Computed values

When monoclinic ordered Si₀.₂₅Ge₀.₇₅O₂ (space group Cc, #9) is calculated with HSE06 (remark: doubtful: it includes the strain energy of another functional's geometry), the mixing energy relative to SiO₂ and GeO₂ in the C2/c structure is 5.200 meV per atom.
We ran rigid-ion Morse (force field) on triclinic ordered Si₀.₃₇₅Ge₀.₆₂₅O₂ (space group P1, #1) and found that its mixing energy relative to SiO₂ and GeO₂ in the C2/c structure is 9.953 meV per atom.